Calculated properties

1. Be₂₇PoS₂₆ in No. 216: r2SCAN meta-GGA atomic volume 14.8 Å³ per atom
2. Ba6Mg7F26 in Immm: r2SCAN+rVV10 atomic volume 13.4 Å³ per atom